Simulation summary

Crystal, System, Method, Remark, Result
amorphous Ga2O3, "Ga atom (bonded to 5 O; to 6 O without the defect; 2.23 Å from the defect) at an O vacancy holding two H (charge +2; as one H on metal and a hydroxyl; the missing O was bonded to 4 Ga; nearest metals Ga at 1.8 Å, Ga at 2.1 Å, Ga at 2.2 Å, Ga at 2.4 Å and Ga at 3.3 Å)", HSE06 on r2SCAN geometries, such values missed their lab check; a learned potential made the glass, ⁷¹Ga quadrupole coupling C_Q (eQV_zz/h) -12.5 MHz
amorphous In-Ga-Zn oxide (In:Ga:Zn = 1:3:2), "Ga atom (bonded to 5 O at 1.85 to 2.07 Å), defect-free, quenched sample 7", r2SCAN with semicore states, such values missed their lab check; a learned potential made the glass, ⁷¹Ga quadrupole coupling C_Q (eQV_zz/h) -5.6 MHz
amorphous InGaZnO4 with a low mass density of 5.24 g cm⁻³, "Ga atom (bonded to 4 O at 1.81 to 1.87 Å), no defects, quench #4", HSE06 on r2SCAN geometries, such values missed their lab check; a learned potential made the glass, ⁷¹Ga quadrupole coupling C_Q (eQV_zz/h) -12.6 MHz
amorphous Ga-Zn oxide (Ga:Zn = 5:1), "Ga atom (bonded to 5 O at 1.86 to 2.07 Å), defect-free, quenched sample 2", HSE06 on r2SCAN geometries, such values missed their lab check; a learned potential made the glass, ⁷¹Ga quadrupole coupling C_Q (eQV_zz/h) -17.9 MHz
amorphous indium gallium zinc oxide with an atomic ratio of In:Ga:Zn = 1:4:1, "Ga atom (bonded to 4 O; 3.53 Å from the defect) at interstitial H (charge +1; as a hydroxyl; nearest metals In at 2.5 Å, In at 2.7 Å, Ga at 3.0 Å, In at 3.2 Å and In at 3.3 Å)", LAK on r2SCAN geometries, such values missed their lab check; a learned potential made the glass, ⁷¹Ga quadrupole coupling C_Q (eQV_zz/h) 27.3 MHz
amorphous indium gallium zinc oxide with an atomic ratio of In:Ga:Zn = 1:1:2, "Ga atom (bonded to 4 O at 1.82 to 1.88 Å), no defects, quench #3", LAK on r2SCAN geometries, such values missed their lab check; a learned potential made the glass, ⁷¹Ga quadrupole coupling C_Q (eQV_zz/h) -8.9 MHz
amorphous indium gallium zinc oxide with an atomic ratio of In:Ga:Zn = 10:1:1, "Ga atom (bonded to 4 O; 2.62 Å from the defect) at interstitial H (charge +1; as a hydroxyl; nearest metals Zn at 2.4 Å, In at 2.6 Å, Ga at 2.6 Å, In at 2.7 Å and In at 2.8 Å)", DFT-r2SCAN, such values missed their lab check; a learned potential made the glass, ⁷¹Ga quadrupole coupling C_Q (eQV_zz/h) 11.8 MHz; asymmetry η_Q of the quadrupole coupling tensor 0.89
amorphous indium gallium zinc oxide with an atomic ratio of In:Ga:Zn = 2:1:1, "Ga atom (bonded to 4 O; to 5 O without the defect; 2.47 Å from the defect) at interstitial H (charge +1; as a hydroxyl; nearest metals Zn at 2.4 Å, Ga at 2.5 Å, In at 2.7 Å, Zn at 2.8 Å and Ga at 3.1 Å)", DFT-r2SCAN, "such values missed their lab check; a learned potential made the glass; the sign means little, as η is near 1", ⁷¹Ga quadrupole coupling C_Q (eQV_zz/h) 18.0 MHz; asymmetry η_Q of the quadrupole coupling tensor 0.95
non-crystalline Ga-Zn oxide of metal composition Ga:Zn = 1:2, "Ga atom (bonded to 4 O; 3.85 Å from the defect) at an O vacancy (charge 0; the missing O was bonded to 1 Ga and 2 Zn; nearest metals Zn at 1.4 Å, Ga at 1.5 Å, Zn at 2.2 Å, Ga at 3.2 Å and Ga at 3.5 Å)", DFT-r2SCAN, such values missed their lab check; a learned potential made the glass, ⁷¹Ga quadrupole coupling C_Q (eQV_zz/h) 21.3 MHz; asymmetry η_Q of the quadrupole coupling tensor 0.25
amorphous indium gallium zinc oxide with an atomic ratio of In:Ga:Zn = 4:2:3, "Ga atom (bonded to 4 O at 1.82 to 1.90 Å) (the lower in coupling of 2 such), no defects, quench #5", LAK on r2SCAN geometries, "such values missed their lab check; a learned potential made the glass; the sign means little, as η is near 1", ⁷¹Ga quadrupole coupling C_Q (eQV_zz/h) -15.9 MHz
amorphous In-Ga oxide (In:Ga = 1:5), "Ga atom (neighbours O at 1.89, 1.92, 2.01 and 2.08 Å; H at 1.53 Å; nearest metal Ga at 2.77 Å; 1.53 Å from the defect) at an O vacancy holding two H (charge 0; as two H on metals; the missing O was bonded to 3 Ga; nearest metals Ga at 2.0 Å, Ga at 2.0 Å, Ga at 2.5 Å, Ga at 3.2 Å and Ga at 3.6 Å)", DFT-r2SCAN, such values missed their lab check; a learned potential made the glass, ⁷¹Ga quadrupole coupling C_Q (eQV_zz/h) -34.2 MHz; asymmetry η_Q of the quadrupole coupling tensor 0.22
amorphous indium gallium zinc oxide with an atomic ratio of In:Ga:Zn = 3:1:1, "Ga atom (bonded to 5 O; to 4 O without the defect; 2.54 Å from the defect) at interstitial H (charge +1; as a hydroxyl; nearest metals Ga at 2.5 Å, Zn at 2.6 Å, In at 2.7 Å, In at 2.9 Å and In at 3.1 Å)", DFT-r2SCAN, such values missed their lab check; a learned potential made the glass, ⁷¹Ga quadrupole coupling C_Q (eQV_zz/h) -22.4 MHz; asymmetry η_Q of the quadrupole coupling tensor 0.30
amorphous In-Ga-Zn oxide (In:Ga:Zn = 1:3:6), "Ga atom (bonded to 4 O; 3.88 Å from the defect) at interstitial H (charge -1; as a hydroxyl; nearest metals Ga at 2.3 Å, Zn at 2.4 Å, Zn at 2.7 Å, Zn at 2.8 Å and In at 3.0 Å)", DFT-r2SCAN, "such values missed their lab check; a learned potential made the glass; metals trap two of the electrons, and in HSE06 such forms are almost never as stable as charge +1", ⁷¹Ga quadrupole coupling C_Q (eQV_zz/h) 24.9 MHz; asymmetry η_Q of the quadrupole coupling tensor 0.27
non-crystalline In-Ga oxide of metal composition In:Ga = 1:1, "Ga atom (bonded to 4 O; 2.74 Å from the defect) at interstitial H (charge +1; as a hydroxyl; nearest metals Ga at 2.5 Å, Ga at 2.7 Å, In at 2.7 Å, In at 2.7 Å and Ga at 2.8 Å)", LAK on r2SCAN geometries, such values missed their lab check; a learned potential made the glass, ⁷¹Ga quadrupole coupling C_Q (eQV_zz/h) 30.3 MHz
amorphous Ga-Zn oxide (Ga:Zn = 2:1), "Ga atom (bonded to 4 O; 3.38 Å from the defect) at an O vacancy (charge +2; the missing O was bonded to 2 Ga and 2 Zn; nearest metals Ga at 1.8 Å, Zn at 2.3 Å, Zn at 2.6 Å, Ga at 2.6 Å and Zn at 3.0 Å)", LAK on r2SCAN geometries, such values missed their lab check; a learned potential made the glass; includes a lasting rearrangement of the glass, ⁷¹Ga quadrupole coupling C_Q (eQV_zz/h) -7.3 MHz
amorphous In-Ga-Zn oxide (In:Ga:Zn = 2:2:1), "Ga atom (bonded to 5 O at 1.87 to 2.14 Å), defect-free, quenched sample 6", DFT-r2SCAN, such values missed their lab check; a learned potential made the glass, ⁷¹Ga quadrupole coupling C_Q (eQV_zz/h) -11.2 MHz; asymmetry η_Q of the quadrupole coupling tensor 0.33
amorphous In-Ga oxide (In:Ga = 2:1), "Ga atom (bonded to 5 O; 3.32 Å from the defect) at an O vacancy (charge +2; the missing O was bonded to 3 In and 1 Ga; nearest metals Ga at 2.1 Å, In at 2.2 Å, In at 2.6 Å, In at 2.6 Å and Ga at 3.3 Å)", HSE06 on r2SCAN geometries, such values missed their lab check; a learned potential made the glass, ⁷¹Ga quadrupole coupling C_Q (eQV_zz/h) -9.7 MHz
amorphous In-Ga oxide (In:Ga = 1:2), "Ga atom (bonded to 4 O; 3.80 Å from the defect) at an O vacancy (charge 0; the missing O was bonded to 1 In and 2 Ga; nearest metals Ga at 1.6 Å, Ga at 1.8 Å, In at 2.2 Å, Ga at 3.2 Å and Ga at 3.5 Å)", DFT-r2SCAN, such values missed their lab check; a learned potential made the glass, ⁷¹Ga quadrupole coupling C_Q (eQV_zz/h) 18.5 MHz; asymmetry η_Q of the quadrupole coupling tensor 0.73
amorphous indium gallium zinc oxide with an atomic ratio of In:Ga:Zn = 2:3:1, "Ga atom (bonded to 4 O at 1.83 to 1.90 Å), no defects, quench #2", r2SCAN with semicore states, such values missed their lab check; a learned potential made the glass, ⁷¹Ga quadrupole coupling C_Q (eQV_zz/h) 11.4 MHz
amorphous indium gallium zinc oxide with an atomic ratio of In:Ga:Zn = 1:2:1, "Ga atom (bonded to 5 O at 1.85 to 2.05 Å), no defects, quench #4", r2SCAN with semicore states, such values missed their lab check; a learned potential made the glass, ⁷¹Ga quadrupole coupling C_Q (eQV_zz/h) 17.6 MHz
amorphous indium gallium zinc oxide with an atomic ratio of In:Ga:Zn = 1:1:4, "Ga atom (bonded to 4 O; 3.97 Å from the defect) at an O vacancy (charge +2; the missing O was bonded to 1 In, 1 Ga and 1 Zn; nearest metals Ga at 1.9 Å, In at 2.1 Å, Zn at 2.3 Å, Zn at 3.2 Å and Zn at 3.3 Å)", LAK on r2SCAN geometries, such values missed their lab check; a learned potential made the glass; includes a lasting rearrangement of the glass, ⁷¹Ga quadrupole coupling C_Q (eQV_zz/h) -14.4 MHz
amorphous indium gallium zinc oxide with an atomic ratio of In:Ga:Zn = 2:1:2, "Ga atom (bonded to 4 O; 3.90 Å from the defect) at an O vacancy (charge 0; the missing O was bonded to 1 In, 1 Ga and 2 Zn; nearest metals Zn at 1.5 Å, Ga at 1.7 Å, In at 1.9 Å, Zn at 2.6 Å and Zn at 3.6 Å)", HSE06 on r2SCAN geometries, such values missed their lab check; a learned potential made the glass, ⁷¹Ga quadrupole coupling C_Q (eQV_zz/h) -7.2 MHz